In2CrMnO6 (space group P1), P substituting for O (site 4 of 6), 1 in 18 by r²SCAN+rVV10 → net spin magnetization integrated over the cell 20 μ_B, largest atomic spin magnetic moment 3.505 μ_B
orthorhombic TiTa$_{2}$Mo (space group Immm, #71) by SOGGA11 → N(E) within ~0.4 eV of E$_{F}$ 1.167 states/eV per atom